Simulation summary

NH3* + Cl* -> NH2* + HCl* on Mo (321) by r2SCAN+rVV10//rev-vdW-DF2 (remark: not checked against measurements) -> reaction energy for separately adsorbed reactants and products 1.53 eV
OH-terminated amorphous SiO2 (4.1 OH/nm²), reaction O-H* + O-Si(OEt)3* → (O)2Si(OEt)2* + EtOH (later ligand exchange; following O-H* + Si(OEt)4 → O-Si(OEt)3* + EtOH; the grafted Si is bonded to one O of the surface), 1.45 nm² cell by transition-state theory on rev-vdW-DF2//r2SCAN+rVV10 (remark: r2SCAN+rVV10 missed its lab check on barriers; one patch of a glass that a learned potential made) -> log10 of k in 1/s for the activated step at a temperature of 100 °C -2.2, log10 of k in 1/s for the activated step at a temperature of 200 °C 0.7, log10 of k in 1/s for the activated step at a temperature of 300 °C 2.6, log10 of k in 1/s for the activated step at a temperature of 400 °C 4.0
AlMe3 adsorbed on TiN(111), with a full layer of O in the places of the next N, coverage 1.08 per nm², intact by r2SCAN+rVV10 (remark: an idealized termination; at best metastable, as a reacted form is lower in r2SCAN+rVV10; a bond of the surface opens) -> adsorbate charge state from Bader charge analysis (net charge, electron gain negative) 0.34 e, adsorption-induced work function change -1.15 eV
hafnium(IV) silicate (space group I4_1/amd), (V_Si–V_O) defect complex, charge -1, spin 1/2, about C1 symmetry, nucleus: Hf with 8 O at 2.05 to 2.27 Å, 2.05 Å from the atom with the most spin by DD-PBE0 on HSE06 geometries (remark: this charge is never the stable one; the isotropic part lacks core polarization) -> ¹⁷⁷Hf isotropic hyperfine parameter a_iso -8.85 MHz, ¹⁷⁷Hf anisotropic hyperfine parameter b (A∥ = a + 2b) 2.67 MHz
free-standing wurtzite (P6_3mc) AlN(11-20) slab with 5 cation layers, bare by r2SCAN+rVV10 (remark: not checked against measurements) -> γ_surf (mean of both faces) 2.7 J/m^2, energy referenced to the bulk hexagonal wurtzite (P63mc) crystal 914.1 meV per cation, abs. face-to-face vacuum-level offset 0.00 eV
amorphous Al2O3 surface at a coverage of 7.2 OH per nm², surface Al atom (bonded to 4 O, and to C of the adsorbate; 1.5 Å below the adsorbate-free surface's top heavy atom) beside reacted ZnEt2 (split into C2H5Zn (on O) and C2H5 (on Al)), coverage 0.45 per nm² by HSE06 ΔSCF on r2SCAN+rVV10 geometries (remark: its lab check passed, but had no case like this; one small patch, and a learned potential made the glass; the surface is metastable, as it has a lower form; other products may be lower) -> Al 2p3/2 binding energy shift relative to the substrate peak -0.30 eV
one hydrogen atom at an oxygen vacancy site in a-InGaZnO4 (cooling rate of 3 K/ps), charge +1, with H bonded to Zn at 1.74 Å, In at 2.07 Å, In at 2.09 Å, and 2.66 Å from the nearest O by DFT-r2SCAN (remark: a learned potential made the glass; this method's wavenumbers just missed their lab check) -> highest hydrogen mode frequency, harmonic 1267 cm^-1, Bader charge on H -0.47 e
gas-phase dissociative ionization e⁻ + InH3(NCMe) → InH3 + MeCN⁺ + 2 e⁻, NCMe: acetonitrile by r2SCAN-D4//ωB97X-D3(BJ) (remark: not checked against measurements) -> 0 K thermochemical threshold energy 12.25 eV
elemental silicon, Hf_i, charge +2, spin 1, about C3v symmetry, nucleus: Si with 4 Si at 2.33 to 2.52 Å and 1 Hf at 2.52 Å, 2.52 Å from the atom with the most spin, mean of 3 alike by DFT-HSE06 (remark: the ground state is unsure; the isotropic part lacks core polarization) -> eigenvalue of A(²⁹Si) closest to zero -7.60 MHz, ²⁹Si hyperfine parameter A_2 (principal values ordered by magnitude) -7.74 MHz, largest-magnitude principal value of the ²⁹Si hyperfine tensor -11.6 MHz
L10 CdPt, averaged over orientations, single crystal with fully diffuse surfaces by RPBE + a Boltzmann size-effect model (remark: not checked against measurements; its bulk resistivity comes from a calculation that missed its lab check) -> line resistivity at 295 K (5 nm CD, aspect ratio 1) 28.1 μΩ·cm, line resistivity at 295 K (10 nm CD, aspect ratio 1) 16.6 μΩ·cm, line resistivity at 295 K (20 nm CD, aspect ratio 1) 10.7 μΩ·cm, line resistivity at 295 K (50 nm CD, aspect ratio 1) 7.02 μΩ·cm
isolated N⁰–Re⁰ atom pair, lowest electronic state found, positive if the Re end is positive by scalar-relativistic r2SCAN -> dipole moment at R = 0.2 Å -2.52 D, dipole moment at R = 0.25 Å -3.24 D, dipole moment at R = 0.3 Å -4.00 D, dipole moment at R = 0.35 Å -3.34 D, dipole moment at R = 0.4 Å -2.26 D, dipole moment at R = 0.45 Å -1.87 D
L21 InAu2Sc, r2SCAN structure by DFT-HSE06 -> resistivity–mean free path product, constant-λ approximation 11.8 ×10⁻¹⁶ Ω m²